First-principles data

Ni3AgSn2Sb [Cm] by r²SCAN -> smallest first-neighbour distance of nickel 2.494 Å, distance from nickel to the furthest atom in its first coordination sphere 2.789 Å
Nb2NiBi [P21/m] by r²SCAN -> smallest first-neighbour distance of nickel 2.571 Å, distance from nickel to the furthest atom in its first coordination sphere 2.649 Å
BaAgNiAl5 [C2/m] by r²SCAN -> smallest first-neighbour distance of nickel 2.306 Å, distance from nickel to the furthest atom in its first coordination sphere 2.518 Å
As3Hf8Ni4P [No. 8] by r²SCAN -> smallest first-neighbour distance of nickel 2.309 Å, distance from nickel to the furthest atom in its first coordination sphere 3.015 Å